DFT results

LaMn4O(BO3)3 in Cm, (0 1 0)-oriented surface, terminated by O over B, from the bulk band edges by HSE06 hybrid DFT -> EA 3.5 eV
sarcopside-type Ni3(PO4)2, (0 0 1)-oriented surface, terminated by Ni over O, from the bulk band edges by HSE06 hybrid DFT -> EA 1.9 eV
alpha-As2Te3 in C2/m, (001) surface, ending in As over Te, from the bulk band edges by HSE06 hybrid DFT -> EA 4.1 eV
anti-K2NiF4-type Ca4P2O, (1 0 3)-oriented surface, terminated by a half-occupied layer of Ca over P, from the bulk band edges by HSE06 hybrid DFT -> EA 0.4 eV
Tutton salt Cs2Mn(SO4)2·6H2O, (1 0 -2)-oriented surface, terminated by H over H and H, from the bulk band edges by r2SCAN+U -> EA 0.8 eV
CsSmS2 in R-3m, (10-14)-oriented surface, terminated by S over CsSm, from the bulk band edges by r2SCAN+rVV10 (remark: 4f levels left out) -> EA 2.3 eV
HfZrO4 in P-4m2, (101) surface, ending in O over O and HfZr, from the bulk band edges by r2SCAN meta-GGA -> EA 2.7 eV
Ba2ZnSb2 in Ibam, (0 1 0)-oriented surface, terminated by Ba over Sb, from the bulk band edges by r2SCAN+rVV10 -> EA 2.5 eV
hexagonal perovskite Ba5Nb4O15, (01-11)-oriented surface, terminated by BaO over Ba, from the bulk band edges by HSE06 hybrid DFT -> EA 0.9 eV
MnGeS4 in C2/m, (1 0 0)-oriented surface, terminated by 2 S over MnGe, from the bulk band edges by HSE06 hybrid DFT -> EA 5.7 eV
Cs3MgH5 in I4/mcm, (1 0 1)-oriented surface, terminated by a half-occupied layer of H over H and Cs, from the bulk band edges by r2SCAN meta-GGA -> EA 0.9 eV
K3Co2F7 in C2, (100) surface, ending in F over K, from the bulk band edges by HSE06 hybrid DFT -> EA 0.1 eV
PtAsP in P213, (100) surface, ending in AsP over Pt, from the bulk band edges by r2SCAN meta-GGA -> EA 4.8 eV
FePdTeO6 in P4_2nm, (1 0 1)-oriented surface, terminated by O over Pd, from the bulk band edges by HSE06 hybrid DFT -> EA 4.8 eV
SrV(PO4)2 in C2/m, (1 0 1)-oriented surface, terminated by 2 O over 2 O and P, from the bulk band edges by r2SCAN+U -> EA 5.6 eV
Mg2B24C in P-4n2, (1 0 0)-oriented surface, terminated by Mg2C over 2 B, from the bulk band edges by r2SCAN meta-GGA -> EA 1.8 eV
C2H10Ga2Ge4N2O12 in P-1, (-111) surface, ending in Ga over O, from the bulk band edges by r2SCAN+rVV10 -> EA 3.6 eV
KScO2 in R-3m, (10-11)-oriented surface, terminated by a half-occupied layer of K over O, from the bulk band edges by HSE06 hybrid DFT -> EA -1.5 eV
double perovskite Ca3WO6, (1 0 -1)-oriented surface, terminated by O over O, O and Ca, from the bulk band edges by r2SCAN meta-GGA -> EA 2.9 eV
La2SnS5 in Pbam, (0 1 0)-oriented surface, terminated by S over La, from the bulk band edges by HSE06 hybrid DFT -> EA 4.0 eV
Dy2Cu(SO4)2(TeO3)2 in P-1, (0 0 1)-oriented surface, terminated by Dy over O, from the bulk band edges by HSE06 hybrid DFT (remark: 4f levels left out) -> EA 3.8 eV
CsNO3-II, (10-10)-oriented surface, terminated by O over O and O, from the bulk band edges by HSE06 hybrid DFT -> EA 1.8 eV
ZnScRhO4 in Imma, (0 0 1)-oriented surface, terminated by a half-occupied layer of Rh2O4 over Zn, from the bulk band edges by r2SCAN meta-GGA -> EA 4.8 eV
Ba3ZrSn2O9 in P-3m1, (01-12)-oriented surface, terminated by a half-occupied layer of O over BaSnO, 2 O and BaZrO, from the bulk band edges by HSE06 hybrid DFT -> EA 2.2 eV
MgZnSeS in R3m, (11-20)-oriented surface, terminated by MgZnSeS over MgZnSeS, from the bulk band edges by HSE06 hybrid DFT -> EA 3.4 eV
Ba4HfRu3O12 in R-3m, (10-11)-oriented surface, terminated by Ba over O, from the bulk band edges by r2SCAN meta-GGA -> EA 2.9 eV
MgNb3O8 in Cm, (0 1 0)-oriented surface, terminated by MgNb3O8 over MgNb3O8, from the bulk band edges by r2SCAN meta-GGA -> EA 3.6 eV
Y6IrO12 in R-3, (0001)-oriented surface, terminated by 3 O over 3 O and 3 Y, from the bulk band edges by r2SCAN meta-GGA -> EA 5.0 eV
xenotime-type LuAsO4, (1 0 1)-oriented surface, terminated by Lu over 2 O, from the bulk band edges by r2SCAN meta-GGA -> EA 1.6 eV
MgSO4 in Cmcm, (1 1 2)-oriented surface, terminated by O over O and O, from the bulk band edges by r2SCAN meta-GGA -> EA 2.0 eV
SnSiF6 in Fm-3m, (111) surface, ending in half a plane of Sn over 3 F, from the bulk band edges by HSE06 hybrid DFT -> EA 1.9 eV
C12H8Hg2I4N6 in P-1, (1 1 -1)-oriented surface, terminated by I (out of HgNI) over Hg (out of HgNI), I, H (out of CH3), CH2 (out of CH3) and 2 C, from the bulk band edges by HSE06 hybrid DFT -> EA 4.4 eV